Simulation summary

Calculations on the V_Al–C complex in TiAl (No. 123) (C next to 4 Ti and 1 Al, including the vacancy's formation, C taken from diamond, removed Al referred to the pure element) with r²SCAN+rVV10 on rescaled r²SCAN geometries (remark: not checked against measurements; run without spin, though r2SCAN would give the crystal moments) yield a solution energy (without zero-point energy) of 2.16 eV.
With PBEsol on r²SCAN geometries, we obtain for cadmium interstitial in methylated silica glass (SiCOH) with two methyls per three silicon atoms (charge +2, Fermi level at mid-gap, mean over cells' lowest sites) (remark: not checked against measurements; the glass is a bond-switching model) a solution energy (against bulk Cd) of 3.63 eV and a solution energy (against a free Cd atom) of 2.43 eV.
Calculations on one N2 molecule in porous OSG (SiCOH) network of composition Si₂₇C₁₈O₄₅H₅₄ with three Si atoms for every two methyl groups (at one cell's lowest site, centred 3.17 Å from the nearest atom of the undisturbed glass, closest contact N to H 2.91 Å) with r²SCAN on r²SCAN+rVV10 geometries (remark: not checked against measurements; the glass is a bond-switching model) yield a solution energy (from the free gas, negative if bound) of -0.09 eV.
Calculations on an extra Co atom in porous OSG (SiCOH) with CH3:Si = 2:3 (charge 0, mean over cells' lowest sites) with DFT (r2SCAN) (remark: not checked against measurements; the glass is a bond-switching model) yield a solution energy (against bulk Co) of 3.37 eV and a solution energy (against a free Co atom) of -1.26 eV.
Calculations on a Pᵢ center in W (No. 229) (most stable site, P next to 6 W, P taken from PH3 with release of H2) with r²SCAN+rVV10 on rescaled r²SCAN geometries (remark: not checked against measurements) yield a solution energy (without zero-point energy) of 5.75 eV and a solution energy (with zero-point energy from r2SCAN) of 5.61 eV.
Calculations on one CH4 molecule in amorphous hydrogenated silicon carbonitride (a-SiCN:H) containing 21 at.% hydrogen (Si₄₆N₃₂C₂₆H₂₈ model) (at one cell's lowest site, centred 2.3 Å from the nearest atom of the undisturbed glass, closest contact H to H 1.98 Å) with r²SCAN on r²SCAN+rVV10 geometries (remark: not checked against measurements; the glass is a bond-switching model; for the intact gas, which may also react with the glass) yield a solution energy (from the free gas, negative if bound) of 0.20 eV.
With rev-vdW-DF2 on r²SCAN+rVV10 geometries, we obtain for one Ar atom in SiO₂ glass of ordinary density modelled by the bond-switching method (at one cell's lowest site, centred 2.89 Å from the nearest atom of the undisturbed glass, closest contact Ar to O 2.98 Å) (remark: not checked against measurements; the glass is a bond-switching model) a solution energy (from the free gas, negative if bound) of -0.11 eV.
With RPBE on r²SCAN geometries, we obtain for La on Si's site in WSi2 (I4/mmm) (remark: not checked against measurements; may not be converged with the cell's size) a solution energy (against bulk La and bulk Si) of 5.48 eV.